DFT results

Within r²SCAN+rVV10, an Al atom (bonded to 3 C, and to N of the surface) of intact adsorbed AlEt3 on bare cubic TaN(100), distorted (coverage 0.65 per nm²) (remark: the thin slab distorts; the surface is metastable, as it has a lower form) is found to have a smallest bond length d(Al–C) of 1.97 angstrom, a max. Al-C bond distance of 2.07 angstrom, a r(Al_ads–N_surf) of 1.89 angstrom and a vertical distance above the highest heavy atom of the adsorbate-free surface of 1.9 angstrom.
Within r²SCAN+rVV10, an Al atom (bonded to 3 C, and to N of the surface) of intact adsorbed AlEt3 on (111)-oriented TiN with one NH on every N site of the next growth layer (adsorbate coverage of 1.08 per nm²) (remark: an idealized termination) is found to have a smallest bond length d(Al–C) of 2.01 angstrom, a max. Al-C bond distance of 2.02 angstrom, a r(Al_ads–N_surf) of 2.04 angstrom and a vertical distance above the highest heavy atom of the adsorbate-free surface of 2.2 angstrom.